First-principles data

| Crystal | Symmetry | Functional | Result |
|---|---|---|---|
| GaTa9Te4Tl | P4/mmm | r2SCAN | bulk modulus B 65 GPa |
| Nb8O14Sr | Pbam | r2SCAN | bulk modulus B 190 GPa |
| InSbTe3(0001) | P321 | r²SCAN+rVV10 | surface energy σ 0.11 J m-2 |
| HfNSc2(10-14) | R-3m | r2SCAN | surface energy σ 1.45 J m-2 |